SevenNet-0 (machine-learned potential) run on TiMoSTe3 in P3m1 (remark: doubtful: it includes the strain energy of another functional's geometry) finished: energy of formation = -0.68 eV/atom
PBE run on Hf1 Mo1 Se2 Te2, 2D sheet (remark: doubtful: it includes the strain energy of another functional's geometry) finished: energy of formation = -0.60 eV/atom
revTPSS run on trigonal N2 P1 V6 in P-31m (remark: doubtful: it includes the strain energy of another functional's geometry) finished: energy of formation = -0.69 eV/atom
PBEsol run on hexagonal N4 Sb1 Sc2 Ta1 in P-6m2 (remark: doubtful: it includes the strain energy of another functional's geometry) finished: energy of formation = -1.41 eV/atom
PET-OMAD-S (machine-learned potential) run on rhombohedral C3 Si2 Ta3 Zr2 in R3m finished: energy of formation = -0.68 eV/atom
PBE run on tetragonal Ca1 Sc2 Si2 in P4mm finished: energy of formation = -0.27 eV/atom
PBEsol run on tetragonal Ge2 La1 in I4/mmm finished: energy of formation = -0.45 eV/atom
rev-vdW-DF2 run on CoTe2 in P63/mmc finished: energy of formation = -0.07 eV/atom; vs lab value: CoTe2 (Pnnm): formation enthalpy -19.5 kcal/mol (measured at 603-723 K, corrected to 298 K with estimated heat capacity change, emf cell)
PBEsol run on B1 VC (remark: doubtful) finished: energy of formation = -0.49 eV/atom; vs lab value: formation enthalpy -100.9 kJ/mol, or -0.5229 eV/atom (298 K)
PET-OMat-S (machine-learned potential) run on hexagonal Al1 As3 Lu2 in P-6m2 finished: energy of formation = -0.86 eV/atom
PBE run on orthorhombic Lu1 Rb1 Se1 Te1 in Pmm2 finished: energy of formation = -1.25 eV/atom
MACE-MPA-0 (machine-learned potential) run on tetragonal P1 Pb1 Te1 Y1 in P4/mmm finished: energy of formation = -0.73 eV/atom
MS2 run on cubic Ag4 Mg3 Sc1 in Im-3m (remark: doubtful: it includes the strain energy of another functional's geometry) finished: energy of formation = -0.20 eV/atom
PBEsol run on orthorhombic Nb2 O5 in Pmm2 finished: energy of formation = -2.72 eV/atom; vs lab value: Nb2 O5 (phase not stated): formation enthalpy -1903.3 kJ/mol, or -2.8181 eV/atom
PBEsol run on orthorhombic Pd1 Si4 Zr1 in Amm2 finished: energy of formation = -0.34 eV/atom
r2SCAN+rVV10 run on orthorhombic Fe1 Pd2 Pt1 in Pmmm finished: energy of formation = -0.15 eV/atom
vdW-DF-C09 run on rhombohedral Mn1 W3 in R-3m (remark: doubtful: it includes the strain energy of another functional's geometry) finished: energy of formation = 0.12 eV/atom
PBE run on monoclinic Hf1 O4 Si1 in P2 (remark: doubtful: it includes the strain energy of another functional's geometry) finished: energy of formation = -3.06 eV/atom; vs lab value: Hf1 O4 Si1 (hafnon (zircon structure), I41/amd): formation enthalpy -2050.6 kJ/mol, or -3.5422 eV/atom (298 K, drop solution calorimetry)
MACE-MPA-0+D3(BJ) (machine-learned potential) run on Sr2GaTaN4 in P4mm finished: energy of formation = -1.04 eV/atom
SevenNet-0 (machine-learned potential) run on Sr2HfRuO6 in C2/m finished: energy of formation = -2.60 eV/atom
PBE run on orthorhombic Si4 W1 Zr1 in F222 finished: energy of formation = -0.38 eV/atom
PBE+D3(BJ) run on NbBiBr in P3m1 finished: energy of formation = -0.33 eV/atom
PBE+D3(BJ) run on monoclinic Ga1 Sb1 Se1 Te2 in C2/m finished: energy of formation = -0.19 eV/atom
LDA run on rhombohedral C1 Hf1 N1 Zr1 in R3m finished: energy of formation = -1.64 eV/atom
PET-MAD-S 1.6 (machine-learned potential) run on monoclinic Mo3 N4 W1 in P2/m finished: energy of formation = -0.47 eV/atom
PBEsol run on monoclinic Co2 Ni1 Ru1 Si8 in Cm finished: energy of formation = -0.50 eV/atom
PBEsol run on rhombohedral C3 Ge1 Sn1 in R3m finished: energy of formation = 1.03 eV/atom
PBEsol run on Zn2SeTe in P-4m2 finished: energy of formation = -0.51 eV/atom
LDA run on cubic Cd1 Ga4 O8 Zn1 in F-43m (remark: doubtful: it includes the strain energy of another functional's geometry) finished: energy of formation = -2.02 eV/atom
PBE run on orthorhombic Hf1 O8 Si1 Zr2 in C222 finished: energy of formation = -3.14 eV/atom
r2SCAN+rVV10 run on trigonal Cd2 Se1 Te1 in P3m1 finished: energy of formation = -0.60 eV/atom
PBEsol run on trigonal Hf1 Pb3 Se9 Zr2 in P3m1 finished: energy of formation = -0.82 eV/atom